Relaxed structures from a DFT study of these cases:
- tris(cyclopentadienyl)lanthanum adsorbed on a full inhibitor layer of aniline (bound by aniline + OH* → C6H6N* + H2O; 4.2 per nm²) on amorphous HfO2 with 6.7 OH per nm²
- the reaction [C6H6N]* + LaCp3 → C5H5* + [C6H6N]La(C5H5)2 (LaCp3 = tris(cyclopentadienyl)lanthanum) at a full inhibitor layer of aniline (bound by aniline + OH* → C6H6N* + H2O; 4.2 per nm²) on amorphous HfO2 with 6.7 OH per nm²
- the reaction O-H* + LaCp3 → O-La(C5H5)2* + CpH (LaCp3 = tris(cyclopentadienyl)lanthanum) at a full inhibitor layer of aniline (bound by aniline + OH* → C6H6N* + H2O; 4.2 per nm²) on amorphous HfO2 with 6.7 OH per nm²
- tris(cyclopentadienyl)lanthanum adsorbed on a full inhibitor layer of aniline (bound by aniline + OH* → C6H6N* + H2O; 4.2 per nm²), less one molecule per cell, on amorphous HfO2 with 6.7 OH per nm²
- the reaction [C6H5N]H* + LaCp3 → [C6H5N]La(C5H5)2* + CpH (LaCp3 = tris(cyclopentadienyl)lanthanum) at a full inhibitor layer of aniline (bound by aniline + OH* → C6H6N* + H2O; 4.2 per nm²), less one molecule per cell, on amorphous HfO2 with 6.7 OH per nm²
- the reaction O-H* + LaCp3 → O-La(C5H5)2* + CpH (LaCp3 = tris(cyclopentadienyl)lanthanum) at a full inhibitor layer of aniline (bound by aniline + OH* → C6H6N* + H2O; 4.2 per nm²), less one molecule per cell, on amorphous HfO2 with 6.7 OH per nm²

They can include metastable forms and reference structures, such as a clean host or a free molecule. Learned potentials proposed many of the starting structures, and made any amorphous part.

A slab (C39H49Hf28LaN4O59), relaxed in r2SCAN+rVV10 with the first 49 atoms held:
180
Lattice="11.0452 0 0 -0.3012 10.8186 0 0 0 32.5" pbc="T T F"
H 3.936 6.808 6
O 4.147 7.473 6.655
H 0.503 1.544 7.021
H 2.618 3.776 7.005
O 1.034 0.885 7.479
O 1.971 3.436 7.627
H 6.892 8.544 7.691
O 1.544 9.102 7.869
O 9.528 8.735 8.066
Hf 3.057 7.979 8.209
H 4.377 10.627 8.22
O 2.018 6.307 8.3
O 4.565 9.685 8.312
O 6.901 8.257 8.61
Hf -0.088 9.996 8.559
O 10.165 4.413 8.75
Hf 2.333 1.742 8.914
O 4.261 1.958 8.916
Hf 1.026 4.792 8.981
H 6.879 6.044 8.958
O 9.872 0.572 9.287
O 6.962 5.309 9.578
O 7.571 2.533 9.751
Hf 8.725 8.243 9.782
O 1.72 0.124 9.932
Hf 5.617 9.168 10.042
O 1.548 3.061 10.13
Hf 8.717 4.309 10.109
O 3.958 7.954 10.117
Hf 5.618 2.347 10.356
O 9.403 6.454 10.389
O 10.53 9.066 10.431
O 5.564 0.263 10.567
Hf 8.797 1.012 10.78
O 7.66 9.826 10.836
O 0.983 5.385 10.872
O 5.046 4.194 10.951
O 6.887 7.56 10.973
O 9.74 2.813 11.216
Hf 6.206 5.764 11.69
O 1.466 8.172 11.661
Hf 0.733 10.249 11.7
Hf -0.152 6.857 11.828
Hf 0.517 3.438 11.92
O 7.726 4.499 11.956
O 4.279 2.079 12.061
O 6.846 1.814 12.203
Hf 3.387 7.977 12.179
O 5.192 9.052 12.168
O 9.966 0.177 12.254
O 1.004 1.501 12.371
O 4.145 6.128 12.375
O 10.293 5.038 12.606
O 2.789 10.181 12.56
Hf 5.158 0.307 12.651
Hf 4.04 3.947 12.769
O 9.385 8.102 12.755
Hf 7.361 8.713 12.764
O 2.067 4.098 13.194
O 6.722 6.902 13.469
O 6.639 10.472 13.547
Hf 7.433 3.159 13.61
O 5.797 4.383 13.555
O 0.421 9.897 13.734
O 0.364 6.908 13.922
Hf 10.711 1.037 13.984
O -0.085 3.121 14.211
O 8.792 1.702 14.293
O 2.996 8.13 14.272
O 4.374 0.26 14.537
Hf 10.308 5.151 14.573
O 3.854 3.053 14.737
Hf 10.085 8.591 14.718
Hf 2.245 10.123 14.74
O 8.354 4.629 14.823
O 7.963 8.796 14.804
O 6.436 2.018 15.036
O 1.539 1.183 15.074
Hf 1.855 3.204 15.074
Hf 7.858 0.129 15.212
H 5.596 4.756 15.313
Hf 7.379 6.5 15.333
O 9.604 10.54 15.408
Hf 1.902 6.966 15.498
O 9.427 6.794 15.56
O 1.003 5.024 15.665
O 0.921 8.623 15.931
Hf 4.754 1.666 15.988
O 5.856 5.255 16.115
O 6.406 0.159 16.68
O 3.225 6.318 16.775
N 3.108 10.675 16.788
H 3.918 10.071 16.947
O 2.795 3.112 16.977
N 6.732 7.607 16.983
H 0.784 0.309 17.206
H 7.658 2.912 17.191
H 5.782 7.341 17.225
H 9.325 8.178 17.418
H 9.989 5.974 17.526
H 6.178 10.456 17.499
H 2.301 2.753 17.728
Hf 4.216 4.892 17.818
H 0.101 3.543 17.889
C 2.764 0.072 18.024
N 5.115 2.677 17.958
C 7.256 8.357 18.001
C 1.395 0.36 18.098
C 8.636 8.595 18.139
C 7.541 2.616 18.23
H 1.236 4.82 18.245
C 10.253 5.456 18.436
H 4.323 2.38 18.533
C 0.263 4.411 18.542
H 6.704 5.291 18.546
H 9.632 2.471 18.604
C 6.256 2.489 18.766
H 5.347 8.69 18.923
C 8.645 2.377 19.032
N 5.823 5.589 18.961
C 6.414 8.881 19.006
C 3.509 0.079 19.213
H 4.272 10.685 19.174
C 0.811 0.666 19.323
C 9.143 9.199 19.279
H 10.791 0.855 19.361
O 3.173 4.888 19.39
H 10.216 9.294 19.384
C 9.765 5.72 19.661
H 1.445 8.508 19.815
H 9.025 6.468 19.902
C 0.267 4.058 19.991
C 6.119 2.164 20.119
C 6.931 9.489 20.139
C 5.999 5.807 20.309
C 8.305 9.634 20.299
C 2.911 0.377 20.425
C 8.505 2.029 20.371
H 0.864 3.262 20.418
C 1.557 0.68 20.492
H 5.124 2.121 20.55
H 7.67 4.481 20.514
H 4.442 7.271 20.461
C 10.417 4.847 20.631
C 7.232 1.932 20.913
C 1.442 8.234 20.863
H 6.255 9.83 20.916
H 9.38 1.85 20.983
C 7.038 5.191 21.03
C 5.175 6.698 21.022
H 10.424 7.486 21.194
H 8.716 10.074 21.198
H 3.505 0.357 21.33
H 1.092 0.887 21.448
La 2.419 5.629 21.446
H 3.459 8.868 21.542
C 0.363 7.679 21.584
H 10.188 4.825 21.69
H 3.143 2.357 21.758
C 2.504 8.424 21.774
H 7.099 1.687 21.961
C 7.262 5.475 22.366
C 5.415 6.989 22.363
C 2.978 3.097 22.52
H 5.006 3.956 22.821
H 0.781 2.949 22.896
H 8.07 4.972 22.887
C 0.762 7.512 22.927
H 4.795 7.718 22.87
C 2.087 7.975 23.047
C 1.728 3.432 23.096
C 3.955 3.943 23.075
C 6.457 6.382 23.05
H 0.145 7.13 23.727
C 1.943 4.476 24.021
C 3.314 4.8 24.001
H 2.67 7.995 23.957
H 6.641 6.613 24.092
H 1.19 4.941 24.64
H 3.798 5.556 24.602

A slab (C34H43Hf28LaN4O59), relaxed in r2SCAN+rVV10 with the first 49 atoms held:
169
Lattice="11.0452 0 0 -0.3012 10.8186 0 0 0 32.5" pbc="T T F"
H 3.936 6.808 6
O 4.147 7.473 6.655
H 0.503 1.544 7.021
H 2.618 3.776 7.005
O 1.034 0.885 7.479
O 1.971 3.436 7.627
H 6.892 8.544 7.691
O 1.544 9.102 7.869
O 9.528 8.735 8.066
Hf 3.057 7.979 8.209
H 4.377 10.627 8.22
O 2.018 6.307 8.3
O 4.565 9.685 8.312
O 6.901 8.257 8.61
Hf -0.088 9.996 8.559
O 10.165 4.413 8.75
Hf 2.333 1.742 8.914
O 4.261 1.958 8.916
Hf 1.026 4.792 8.981
H 6.879 6.044 8.958
O 9.872 0.572 9.287
O 6.962 5.309 9.578
O 7.571 2.533 9.751
Hf 8.725 8.243 9.782
O 1.72 0.124 9.932
Hf 5.617 9.168 10.042
O 1.548 3.061 10.13
Hf 8.717 4.309 10.109
O 3.958 7.954 10.117
Hf 5.618 2.347 10.356
O 9.403 6.454 10.389
O 10.53 9.066 10.431
O 5.564 0.263 10.567
Hf 8.797 1.012 10.78
O 7.66 9.826 10.836
O 0.983 5.385 10.872
O 5.046 4.194 10.951
O 6.887 7.56 10.973
O 9.74 2.813 11.216
Hf 6.206 5.764 11.69
O 1.466 8.172 11.661
Hf 0.733 10.249 11.7
Hf -0.152 6.857 11.828
Hf 0.517 3.438 11.92
O 7.726 4.499 11.956
O 4.279 2.079 12.061
O 6.846 1.814 12.203
Hf 3.387 7.977 12.179
O 5.192 9.052 12.168
O 9.974 0.179 12.244
O 1.012 1.503 12.372
O 4.143 6.131 12.371
O 10.292 5.04 12.609
O 2.788 10.186 12.568
Hf 5.162 0.311 12.659
Hf 4.035 3.948 12.762
O 9.385 8.106 12.774
Hf 7.354 8.696 12.774
O 2.062 4.112 13.194
O 5.792 4.386 13.549
O 6.728 6.89 13.473
Hf 7.431 3.167 13.602
O 6.648 10.462 13.558
O 0.421 9.892 13.732
O 0.376 6.893 13.92
Hf 10.707 1.036 13.974
O -0.081 3.116 14.198
O 8.793 1.714 14.294
O 2.99 8.131 14.269
O 4.376 0.253 14.548
Hf 10.313 5.138 14.579
O 3.856 3.041 14.697
Hf 10.077 8.591 14.732
Hf 2.241 10.13 14.747
O 8.355 4.64 14.822
O 7.935 8.748 14.842
O 6.426 2.013 15.004
O 1.529 1.174 15.077
Hf 1.862 3.193 15.057
Hf 7.85 0.15 15.22
H 5.611 4.828 15.252
Hf 7.423 6.535 15.365
O 9.587 10.534 15.372
Hf 1.875 6.976 15.472
O 9.475 6.783 15.578
O 1.002 4.991 15.698
O 0.932 8.648 15.92
Hf 4.754 1.674 15.997
O 5.842 5.297 16.085
O 6.407 0.202 16.689
O 3.222 6.338 16.729
H 7.686 3.273 16.757
N 3.136 10.697 16.827
O 2.914 3.021 16.908
H 3.932 10.069 16.959
N 6.914 7.487 17.144
H 0.941 0.699 17.338
H 9.45 8.341 17.344
H 6.027 7.148 17.506
H 6.187 10.5 17.511
H 2.453 2.809 17.736
Hf 4.179 4.883 17.683
C 7.735 3.125 17.827
N 5.312 2.78 17.88
H 9.846 3.478 17.937
H 0.088 6.027 17.919
C 7.398 8.453 17.985
C 8.737 8.871 17.964
C 2.875 0.146 18.092
C 1.57 0.64 18.218
C 6.558 2.85 18.537
C 8.943 3.253 18.501
H 1.64 8.16 18.476
H 4.637 2.457 18.579
C 0.091 6.601 18.837
C 9.2 9.831 18.847
H 10.251 10.08 18.821
H 6.491 5.476 18.911
C 6.553 9.065 18.938
N 5.528 5.783 19.025
H 5.525 8.727 18.995
O 2.951 4.591 19.121
C 0.921 7.699 19.138
H 4.358 10.464 19.184
C 3.644 0.017 19.26
C 1.076 1.022 19.461
H 0.059 1.392 19.528
H 3.556 7.425 19.637
C 7.031 10.012 19.834
C 8.362 10.411 19.792
C 6.634 2.711 19.929
C 9.009 3.115 19.884
H 9.542 5.603 20.027
C 10.31 6.358 19.961
C 5.352 6.389 20.237
H 9.951 3.23 20.406
C 0.607 8.137 20.448
H 9.041 0.326 20.49
C 3.137 0.382 20.498
H 5.721 2.527 20.489
C 4.22 7.203 20.475
C 1.848 0.893 20.609
C 7.843 2.847 20.593
H 6.357 10.436 20.572
La 1.861 5.592 20.792
C 10.624 7.316 20.95
H 1.039 8.994 20.946
H 7.196 5.705 21.105
C 6.304 6.3 21.273
H 3.757 0.266 21.38
H 1.449 1.168 21.576
H 7.874 2.746 21.672
C 4.052 7.873 21.687
H 3.187 8.517 21.818
H 10.147 7.412 21.915
H 3.086 2.764 22.237
H 0.398 2.942 22.442
C 6.128 6.975 22.467
C 2.529 3.585 22.664
C 1.119 3.689 22.746
C 4.996 7.757 22.698
C 3.083 4.761 23.205
H 6.886 6.89 23.238
H 4.136 4.995 23.269
C 0.808 4.923 23.363
H 10.86 5.287 23.584
C 2.019 5.588 23.638
H 4.865 8.275 23.639
H 2.121 6.556 24.11

A slab (C24H34Hf28N4O59), relaxed in r2SCAN+rVV10 with the first 49 atoms held:
149
Lattice="11.0452 0 0 -0.3012 10.8186 0 0 0 30" pbc="T T F"
H 3.936 6.808 6
O 4.147 7.473 6.655
H 0.503 1.544 7.021
H 2.618 3.776 7.005
O 1.034 0.885 7.479
O 1.971 3.436 7.627
H 6.892 8.544 7.691
O 1.544 9.102 7.87
O 9.528 8.735 8.066
Hf 3.057 7.979 8.209
H 4.377 10.627 8.22
O 2.018 6.307 8.3
O 4.565 9.685 8.312
O 6.901 8.257 8.61
Hf -0.088 9.996 8.559
O 10.165 4.413 8.75
Hf 2.333 1.742 8.914
O 4.261 1.958 8.916
Hf 1.026 4.792 8.981
H 6.879 6.044 8.958
O 9.872 0.572 9.287
O 6.962 5.309 9.578
O 7.571 2.533 9.751
Hf 8.725 8.243 9.782
O 1.72 0.124 9.932
Hf 5.617 9.168 10.042
O 1.548 3.061 10.13
Hf 8.717 4.309 10.109
O 3.958 7.954 10.117
Hf 5.618 2.347 10.356
O 9.403 6.454 10.389
O 10.53 9.066 10.431
O 5.564 0.263 10.567
Hf 8.797 1.012 10.78
O 7.66 9.826 10.836
O 0.983 5.385 10.872
O 5.046 4.194 10.951
O 6.887 7.56 10.973
O 9.74 2.813 11.216
Hf 6.206 5.764 11.69
O 1.466 8.172 11.661
Hf 0.733 10.249 11.7
Hf -0.152 6.857 11.828
Hf 0.517 3.438 11.92
O 7.726 4.499 11.956
O 4.279 2.079 12.061
O 6.846 1.814 12.203
Hf 3.387 7.977 12.179
O 5.192 9.052 12.168
O 9.966 0.185 12.261
O 1.004 1.49 12.349
O 4.177 6.128 12.348
Hf 5.155 0.297 12.647
O 10.276 5.036 12.581
O 2.792 10.188 12.559
Hf 4.045 3.958 12.816
O 9.398 8.113 12.804
Hf 7.371 8.689 12.763
O 2.071 4.028 13.145
O 6.752 6.889 13.477
O 6.697 10.458 13.521
Hf 7.477 3.156 13.568
O 5.809 4.34 13.611
O 0.44 9.911 13.728
O 0.384 6.859 13.9
Hf 10.774 1.068 13.982
O -0.054 3.147 14.181
O 8.847 1.753 14.302
O 2.99 8.111 14.256
O 4.457 0.059 14.566
Hf 10.234 5.138 14.563
O 3.873 2.826 14.791
O 8.287 4.704 14.822
Hf 10.141 8.62 14.751
Hf 2.234 10.081 14.772
O 7.917 8.744 14.902
O 6.495 1.914 14.967
H 5.71 4.987 14.977
O 1.574 1.228 15.083
Hf 1.872 3.345 15.089
Hf 7.894 0.16 15.183
O 3.208 5.245 15.152
Hf 7.49 6.669 15.398
Hf 1.873 6.808 15.358
O 9.613 10.539 15.369
O 9.507 6.823 15.588
O 0.749 5 15.801
Hf 4.846 1.517 15.922
O 5.817 5.429 15.896
O 0.945 8.623 15.857
H 7.601 3.547 16.619
O 6.523 0.167 16.74
N 3.136 10.672 16.857
Hf 4.145 4.936 16.955
H 3.899 10.019 17.05
O 2.642 3.412 17.103
O 2.774 6.56 17.228
H 0.936 0.676 17.286
N 7.008 7.331 17.344
H 9.496 8.3 17.406
H 6.299 10.413 17.522
N 5.2 2.969 17.661
C 7.615 3.403 17.689
H 6.167 6.936 17.759
H 2.165 3.093 17.879
H 9.692 3.889 17.859
C 8.795 8.827 18.043
C 2.891 0.286 18.08
H 2.567 6.94 18.092
C 7.477 8.347 18.145
C 1.574 0.763 18.157
H 4.507 2.668 18.349
C 6.434 3.068 18.355
C 8.793 3.599 18.396
H 10.273 10.196 18.72
C 9.243 9.879 18.824
N 4.649 5.628 18.891
H 3.561 8.131 18.959
C 6.653 8.961 19.116
C 3.683 0.359 19.239
H 4.398 10.793 19.212
C 1.104 1.363 19.32
H 0.082 1.728 19.346
H 5.323 4.965 19.274
H 5.654 8.568 19.273
C 6.481 2.898 19.745
C 8.408 10.5 19.747
C 8.827 3.459 19.78
C 3.434 7.54 19.861
C 7.114 10.013 19.898
C 4.033 6.27 19.963
H 9.061 0.511 20.345
H 5.574 2.619 20.274
H 9.741 3.643 20.332
C 3.199 0.942 20.403
C 1.912 1.47 20.449
C 7.663 3.096 20.448
H 6.451 10.455 20.636
H 2.272 9.069 20.8
C 2.736 8.098 20.929
C 3.967 5.636 21.219
H 3.834 0.979 21.282
H 4.444 4.667 21.335
H 1.54 1.937 21.352
H 7.669 2.974 21.525
C 2.655 7.438 22.145
C 3.298 6.21 22.285
H 2.113 7.876 22.974
H 3.267 5.688 23.235

A slab (C39H49Hf28LaN4O59), relaxed in r2SCAN+rVV10 with the first 49 atoms held:
180
Lattice="11.0452 0 0 -0.3012 10.8186 0 0 0 32.5" pbc="T T F"
H 3.936 6.808 6
O 4.147 7.473 6.655
H 0.503 1.544 7.021
H 2.618 3.776 7.005
O 1.034 0.885 7.479
O 1.971 3.436 7.627
H 6.892 8.544 7.691
O 1.544 9.102 7.869
O 9.528 8.735 8.066
Hf 3.057 7.979 8.209
H 4.377 10.627 8.22
O 2.018 6.307 8.3
O 4.565 9.685 8.312
O 6.901 8.257 8.61
Hf -0.088 9.996 8.559
O 10.165 4.413 8.75
Hf 2.333 1.742 8.914
O 4.261 1.958 8.916
Hf 1.026 4.792 8.981
H 6.879 6.044 8.958
O 9.872 0.572 9.287
O 6.962 5.309 9.578
O 7.571 2.533 9.751
Hf 8.725 8.243 9.782
O 1.72 0.124 9.932
Hf 5.617 9.168 10.042
O 1.548 3.061 10.13
Hf 8.717 4.309 10.109
O 3.958 7.954 10.117
Hf 5.618 2.347 10.356
O 9.403 6.454 10.389
O 10.53 9.066 10.431
O 5.564 0.263 10.567
Hf 8.797 1.012 10.78
O 7.66 9.826 10.836
O 0.983 5.385 10.872
O 5.046 4.194 10.951
O 6.887 7.56 10.973
O 9.74 2.813 11.216
Hf 6.206 5.764 11.69
O 1.466 8.172 11.661
Hf 0.733 10.249 11.7
Hf -0.152 6.857 11.828
Hf 0.517 3.438 11.92
O 7.726 4.499 11.956
O 4.279 2.079 12.061
O 6.846 1.814 12.203
Hf 3.387 7.977 12.179
O 5.192 9.052 12.168
O 9.971 0.189 12.265
O 1.006 1.499 12.368
O 4.175 6.131 12.354
Hf 5.15 0.301 12.648
O 10.296 5.038 12.614
O 2.781 10.183 12.553
Hf 7.387 8.707 12.744
Hf 4.037 3.947 12.799
O 9.411 8.102 12.804
O 2.062 4.071 13.157
O 6.751 6.906 13.463
O 6.706 10.47 13.49
Hf 7.452 3.17 13.593
O 5.789 4.364 13.611
O 0.434 9.91 13.732
O 0.394 6.853 13.934
Hf 10.775 1.078 14.004
O -0.028 3.16 14.226
O 3.001 8.093 14.24
O 8.85 1.785 14.281
O 4.421 0.078 14.553
O 3.866 2.769 14.634
Hf 10.257 5.142 14.607
O 8.28 4.769 14.755
Hf 10.157 8.61 14.756
Hf 2.22 10.083 14.767
O 7.934 8.755 14.865
O 6.488 1.898 15.005
H 5.64 5.067 14.981
O 1.573 1.213 15.106
Hf 1.91 3.358 15.093
Hf 7.874 0.191 15.153
O 3.201 5.125 15.302
Hf 7.478 6.707 15.345
Hf 1.95 6.8 15.383
O 9.603 10.537 15.379
O 9.494 6.843 15.646
Hf 4.754 1.559 15.906
O 0.787 5.008 15.874
O 5.786 5.537 15.875
O 0.971 8.602 15.868
O 6.062 10.675 16.537
H 5.972 9.738 16.768
N 3.113 10.672 16.858
O 3.008 3.075 17.028
H 3.879 10.007 16.963
Hf 4.256 4.906 17.092
O 3.198 6.85 17.074
N 6.765 7.55 17.222
H 1.01 0.894 17.418
H 5.8 7.303 17.42
N 5.618 3.046 17.485
H 7.268 5.178 17.614
H 9.315 8.33 17.58
C 7.029 3.052 17.734
C 7.779 4.226 17.688
H 2.578 2.701 17.81
C 9.166 4.212 17.789
H 9.718 5.146 17.759
C 9.845 3.014 17.946
H 2.954 7.27 17.912
C 7.721 1.869 18.039
H 10.928 3.011 18.002
C 2.843 0.027 18.127
C 9.109 1.842 18.109
H 7.167 0.955 18.205
C 1.591 0.643 18.3
H 9.601 0.896 18.3
H 5.158 2.69 18.324
C 7.28 8.232 18.296
C 8.63 8.627 18.366
N 4.254 5.261 19.13
H 4.234 10.027 19.169
C 3.246 10.465 19.282
H 5.425 8.232 19.378
C 6.463 8.555 19.404
C 9.112 9.331 19.459
H 10.161 9.605 19.478
C 1.101 0.894 19.58
C 3.017 5.661 19.619
H 0.142 1.385 19.697
H 8.206 6.069 19.655
H 3.475 7.773 19.738
H 2.178 3.675 19.754
C 1.971 4.736 19.879
C 2.697 7.023 19.866
H 4.34 1.915 20.061
H 5.547 3.167 20.191
C 1.422 7.433 20.233
H 7.825 3.48 20.265
C 0.707 5.147 20.273
H -0.072 4.411 20.448
C 0.413 6.501 20.432
H 1.227 8.491 20.372
C 6.952 9.265 20.488
C 8.282 9.678 20.523
C 8.04 5.659 20.639
C 2.731 10.691 20.55
C 1.809 0.51 20.713
H 10.463 6.811 20.723
H 6.737 0.915 20.796
C 5.022 2.397 20.774
C 7.826 4.305 20.96
H 6.289 9.481 21.32
C 5.975 1.423 21.368
H 8.672 10.229 21.371
H 3.314 10.411 21.42
La 5.351 5.629 21.454
H 1.417 0.709 21.703
C 8.023 6.402 21.847
C 4.252 2.909 21.949
H 3.369 3.535 21.886
H 8.183 7.465 21.933
H 3.834 8.55 22.228
C 7.665 4.213 22.366
H 2.176 6.464 22.536
C 5.768 1.355 22.7
C 4.025 7.674 22.832
H 7.509 3.303 22.925
C 7.818 5.502 22.908
C 3.146 6.58 22.996
C 4.701 2.275 23.06
H 6.316 0.745 23.405
C 5.179 7.434 23.616
H 6.033 8.089 23.712
C 3.762 5.665 23.87
H 7.781 5.76 23.954
H 4.313 2.402 24.062
H 3.33 4.736 24.215
C 5.013 6.19 24.257
H 5.71 5.722 24.935

A slab (C34H43Hf28LaN4O59), relaxed in r2SCAN+rVV10 with the first 49 atoms held:
169
Lattice="11.0452 0 0 -0.3012 10.8186 0 0 0 32.5" pbc="T T F"
H 3.936 6.808 6
O 4.147 7.473 6.655
H 0.503 1.544 7.021
H 2.618 3.776 7.005
O 1.034 0.885 7.479
O 1.971 3.436 7.627
H 6.892 8.544 7.691
O 1.544 9.102 7.869
O 9.528 8.735 8.066
Hf 3.057 7.979 8.209
H 4.377 10.627 8.22
O 2.018 6.307 8.3
O 4.565 9.685 8.312
O 6.901 8.257 8.61
Hf -0.088 9.996 8.559
O 10.165 4.413 8.75
Hf 2.333 1.742 8.914
O 4.261 1.958 8.916
Hf 1.026 4.792 8.981
H 6.879 6.044 8.958
O 9.872 0.572 9.287
O 6.962 5.309 9.578
O 7.571 2.533 9.751
Hf 8.725 8.243 9.782
O 1.72 0.124 9.932
Hf 5.617 9.168 10.042
O 1.548 3.061 10.13
Hf 8.717 4.309 10.109
O 3.958 7.954 10.117
Hf 5.618 2.347 10.356
O 9.403 6.454 10.389
O 10.53 9.066 10.431
O 5.564 0.263 10.567
Hf 8.797 1.012 10.78
O 7.66 9.826 10.836
O 0.983 5.385 10.872
O 5.046 4.194 10.951
O 6.887 7.56 10.973
O 9.74 2.813 11.216
Hf 6.206 5.764 11.69
O 1.466 8.172 11.661
Hf 0.733 10.249 11.7
Hf -0.152 6.857 11.828
Hf 0.517 3.438 11.92
O 7.726 4.499 11.956
O 4.279 2.079 12.061
O 6.846 1.814 12.203
Hf 3.387 7.977 12.179
O 5.192 9.052 12.168
O 9.966 0.187 12.266
O 1.004 1.493 12.362
O 4.174 6.132 12.35
Hf 5.154 0.302 12.645
O 10.291 5.037 12.603
O 2.785 10.183 12.558
Hf 7.387 8.704 12.746
Hf 4.04 3.951 12.804
O 9.414 8.104 12.807
O 2.066 4.05 13.148
O 6.753 6.907 13.457
O 6.7 10.467 13.501
Hf 7.454 3.167 13.594
O 5.797 4.369 13.607
O 0.433 9.915 13.731
O 0.406 6.842 13.925
Hf 10.775 1.077 14.001
O -0.03 3.154 14.21
O 8.846 1.775 14.287
O 3.006 8.1 14.255
O 4.43 0.097 14.554
Hf 10.259 5.131 14.593
O 3.883 2.793 14.669
O 8.289 4.748 14.77
Hf 10.158 8.621 14.761
Hf 2.225 10.083 14.758
H 5.658 5.083 14.946
O 7.936 8.754 14.871
O 6.489 1.911 15.016
O 1.578 1.224 15.102
Hf 1.91 3.357 15.086
Hf 7.874 0.184 15.162
O 3.196 5.167 15.238
Hf 7.5 6.702 15.344
Hf 1.925 6.801 15.382
O 9.599 10.542 15.378
O 9.515 6.832 15.616
Hf 4.764 1.546 15.923
O 0.779 4.986 15.87
O 5.796 5.541 15.854
O 0.962 8.613 15.86
O 6.079 10.781 16.588
N 3.127 10.636 16.84
H 3.86 9.925 16.893
O 2.982 3.12 17.045
Hf 4.255 4.904 17.031
O 2.99 6.706 17.186
H 6.097 10.055 17.225
N 6.943 7.446 17.275
H 1.231 1.194 17.487
H 5.982 7.256 17.544
N 5.592 3.014 17.587
H 7.234 5.153 17.61
H 9.561 7.934 17.583
H 9.675 5.129 17.677
H 2.589 2.726 17.838
C 7.741 4.206 17.75
C 9.134 4.195 17.791
C 6.995 3.025 17.86
C 9.82 3.009 17.979
H 10.905 3.002 17.982
H 2.845 7.143 18.031
C 2.472 10.648 18.084
C 7.705 1.866 18.234
C 7.528 8.245 18.231
C 1.677 0.674 18.329
C 9.094 1.85 18.251
C 8.921 8.447 18.291
H 5.114 2.553 18.369
H 9.598 0.92 18.484
H 7.17 0.959 18.467
N 4.532 5.395 18.962
H 3.728 9.142 18.961
C 2.912 9.836 19.139
H 5.678 8.705 19.235
C 6.751 8.874 19.229
C 9.494 9.198 19.304
H 10.573 9.296 19.332
H 1.897 5.149 19.382
C 1.135 0.773 19.607
H 0.309 1.452 19.785
H 9.065 6.155 19.833
H 5.33 0.972 19.877
C 3.819 5.927 19.995
H 3.189 2.596 20.089
C 2.426 5.687 20.165
C 7.333 9.637 20.233
C 8.712 9.806 20.283
C 2.349 9.921 20.403
La 6.188 4.338 20.526
H 9.545 3.623 20.642
C 1.626 0.006 20.656
C 5.139 1.682 20.671
C 8.695 5.685 20.732
C 4.007 2.518 20.79
H 5.482 6.991 20.896
C 4.457 6.653 21.037
H 6.694 10.083 20.989
H 9.173 10.388 21.073
C 8.953 4.36 21.167
H 2.724 9.282 21.193
C 1.752 6.092 21.301
H 0.689 5.889 21.391
H 1.208 0.1 21.65
C 7.891 6.31 21.703
H 7.563 7.338 21.675
C 5.936 1.856 21.827
H 6.871 1.357 22.036
C 4.101 3.208 22.018
C 3.775 7.02 22.198
C 2.426 6.737 22.344
H 3.386 3.925 22.397
C 8.316 4.178 22.41
C 5.287 2.79 22.662
C 7.634 5.372 22.732
H 8.331 3.277 23.005
H 4.307 7.558 22.976
H 1.893 7.031 23.239
H 5.64 3.133 23.624
H 7.059 5.554 23.629
